With r²SCAN, we obtain for LiBiSe2 (space group R-3m) a ρ_calc of 6.39 g/cm3, a formation energy with respect to competing phases of -14 meV per atom and a cohesive energy of 3.05 eV/atom.